Computed values

gas-phase reaction Ru(MeCp)(dmpd) + NH3 → Ru(MeCp)(NH2) + Hdmpd, dmpd: 2,4-dimethylpentadienyl by transition-state theory on r²SCAN-D4//PBE0-D3(BJ) (remark: not checked against measurements; the saddle lies below the separated products; the barrier from the reactants' complex may be much higher) => log10 of the pseudo-first-order rate constant in s⁻¹ at 100 Pa of co-reactant and 200 °C -12.9, log10 of the pseudo-first-order rate constant in s⁻¹ at 100 Pa of co-reactant and 300 °C -8.9, log10 of the pseudo-first-order rate constant in s⁻¹ at 100 Pa of co-reactant and 400 °C -6.1
adsorbed W monomer on Ru(0001) stretched biaxially by 1.5% by r²SCAN+rVV10 => shortest distance to an Ru atom at the most stable adsorption site 2.33 Å, adatom height at the lowest-energy site, relative to the outermost atom of the clean surface 1.68 Å, net atomic charge from Bader analysis at the most stable site 0.51 e, adatom spin moment magnitude (Hirshfeld) at the preferred adsorption site 0.00 μ_B, hcp-hollow energy minus fcc-hollow energy -0.493 eV
H₂PO₄⁻-mediated Al–O bond scission in the Al₂O₃ model cluster Al(OH)₂(H₂O)-OAl(OH)₂(H₂O) in water, 3 further explicit waters, etchant at 1 mol/L, a path on which the metal first binds the new group by ωB97M-V/SMD//B3LYP-D4 (remark: this method missed its lab check; the metal has fewer neighbors than in many solids, so may react far more easily than its film; the metal may hold too few waters; ωB97M-V's barriers on metals are below measured ones; forms with a further bridge, which can be much lower, were left out) => ΔG‡ component at 25 °C from the electronic energy in vacuum 37.9 kJ mol⁻¹, continuum solvation component of the Gibbs free energy barrier at 25 °C -1.4 kJ mol⁻¹, zero-point correction to the Gibbs free energy barrier at 25 °C -0.1 kJ mol⁻¹, thermal enthalpy part of the Gibbs energy barrier at 25 °C -2.7 kJ mol⁻¹, entropy term (-TΔS) of the free energy barrier at 25 °C 5.4 kJ mol⁻¹
Si(001)–SiO₂ interface model 2, Si atom (bonded to 4 Si at 2.33 to 2.35 Å; 3.1 Å from the defect's centre; 6.5 Å into the Si from the interface) at interstitial H (charge +1; 7.3 Å into the Si from the interface) in a stack by HSE06 ΔSCF (remark: atoms' shifts narrowly missed their lab check; one small model of the interface; the frozen core made Si's shifts 12% too large in test molecules) => XPS binding-energy shift of Si 2p from the same atom's defect-free value 0.45 eV
reaction Mo(NH2)(Cp)* → Mo(Cp)* + NH2* on Mo/N-terminated β-Mo2N(001) by harmonic transition-state theory on RPBE//rev-vdW-DF2 => log10(k1/s⁻¹), forward step, T = 200 °C 2.8, log10(k1/s⁻¹), forward step, T = 300 °C 4.6, log10(k1/s⁻¹), forward step, T = 400 °C 5.9, log10 of the reverse rate coefficient in s⁻¹ per surface site at 300 °C, for unit coverages of the reacting species 5.5
iPrOH adsorbed on bare monoclinic WO3(001), coverage 0.92 per nm², intact by rev-vdW-DF2//r²SCAN+rVV10 (remark: distant slab atoms move, so it may depend on the cell's size) => adsorption energy, negative when adsorption is favourable -1.29 eV
Mo(110) (clean surface), C atom (in CH3In; bonded to 3 H and In) of reacted InMe3 (split into CH3In (on Mo) and 2 × CH3 (on Mo)), coverage 0.89 per nm² by r²SCAN ΔSCF on r²SCAN+rVV10 geometries (remark: not checked against measurements; other products may be lower) => initial-state part of the C 1s shift (relative to C bonded to 3 H and In in gaseous InMe3, after adding the adsorbate-free surface's work function) 0.88 eV
bond-breaking attack by aqueous OH⁻, with N(CH₃)₄⁺ present, on the Si–C bond of the low-k SiOCH model cluster Si(OSiH₃)₃–CH₃, 3 further explicit waters, etchant at 1 mol/L, its parts already together, associative path by ωB97M-V/C-PCM//B3LYP-D4 (remark: this method missed its lab check; the change with temperature is unreliable) => log10 of the reaction rate per bond in 1/s from the Eyring equation at 80 °C with the preassociated etchant complex at 1 M -6.2
the aqueous cleavage of the Si-F bond of Si(OH)3-F by acid hydrolysis with H3O⁺, 3 further explicit waters, etchant at 1 mol/L, associative path by PBE0-D3(BJ)/SMD//B3LYP-D4 (remark: this method missed its lab check; probably too high, as the hydronium must stay beside the bond) => maximum Gibbs energy rise from the reactants or any minimum to a later transition state at 25 °C 96.8 kJ mol⁻¹, log10 of the Eyring rate constant per bond (s⁻¹) at 25 °C and 1 M etchant -4.2
Pca2₁ HfO₂ with Mg on 6.25% and Ta on 12.5% of the cation sites, stress-free, one quasi-random Hf26Ta4Mg2O64 cell, single domain, axis 1 the long one and 3 along the polarization as counted from fluorite by HSE06 (remark: not checked against measurements) => piezoelectric modulus d33 -1.9 pm/V, piezoelectric modulus d31 -7.0 pm/V, piezoelectric modulus d32 -1.2 pm/V, piezoelectric modulus d15 -5.0 pm/V, piezoelectric modulus d24 5.4 pm/V, d33,f (clamped film, along c) -3.70 pm/V
reaction 2 Ni(CO)4(g) + 1/2 Si2H6(g) → Ni2Si(s) + 8 CO(g) + 3/2 H2(g) by r²SCAN+rVV10//rev-vdW-DF2 (remark: this method missed its lab check, putting depositions too far uphill) => ΔEel for the reaction 4.08 eV, reaction free energy ΔG(T = 200 °C, pi = 1 bar for each gas) -0.75 eV, reaction free energy ΔG(T = 300 °C, pi = 1 bar for each gas) -1.66 eV, reaction free energy ΔG(T = 400 °C, pi = 1 bar for each gas) -2.56 eV
restructured a-SiO₂ with F after adsorption of 4.1 HF molecules per nm², removal of one surface atom as SiF4(g), 1.45 nm² cell by HSE06//r²SCAN+rVV10 (remark: not checked against measurements; a rebuilt layer, which a real surface needn't reach; an upper bound; one patch of a glass that a learned potential made) => removal energy of the most easily removed site found, with surface species providing any ligands 0.60 eV